First-principles data

## atomic F adlayer on the Si-terminated TaSi₂(101̄2) surface, 9.8 F atoms/nm²
rev-vdW-DF2 results
remark: this method missed its lab check on pure metals; the layer reconstructs the surface, and other reconstructions may be lower; metastable, as a structure with a displaced host atom lies lower
mean adsorption energy per F atom (F taken from gaseous HF minus ½ H2, negative if exothermic): -1.17 eV

## atomic F adlayer on the Si-terminated Mo₃Si(110) surface, 4.4 F atoms/nm²
RPBE on rescaled rev-vdW-DF2 geometries results
remark: the same calculation in rev-vdW-DF2 missed its lab check on pure metals
mean adsorption energy per F atom (F taken from gaseous HF minus ½ H2, negative if exothermic): -0.96 eV